At the r2SCAN with the coupling to phonons level, TiMo2 (P-3m1) (spin-orbit: if heavy) shows a linear specific heat coefficient γel (r2SCAN, incl. any SOC correction) of 11.77 mJ/(mol K²).